Computed values

| Compound | System | Method | Remark | Decadic logarithm of the uptake rate ratio r(Ru(0001))/r(SiO2) at 150 °C | Decadic logarithm of the uptake rate ratio r(Ru(0001))/r(SiO2) at 250 °C |
|---|---|---|---|---|---|
| pair of bare Ru(0001) and, as its reference, amorphous SiO2 with 4.1 OH/nm² | initial uptake of (benzene)(1,3-cyclohexadiene)ruthenium after the inhibitor bis(dimethylamino)dimethylsilane (100 Pa; a layer with a one-molecule gap in each cell wherever it stays), precursor at 10 Pa | transition-state theory on r2SCAN+rVV10 (no better than guessing on published processes) | this method missed its lab check on sticking probabilities; first steps on ideal surfaces, not a film's selectivity; one patch of a glass that a learned potential made; the slab has a lower form; this approach missed its lab check on selectivity; uptake on Ru(0001) may be too high; uptake on SiO2 is rough | 19.3 | 17.3 |